Computed values

1. La16Ni7VO24F16 in P1: r²SCAN+U (remark: the magnetic order is undecided) magnetization 0.01 T, min(E_non-FM) − E_FM -40 meV per magnetic atom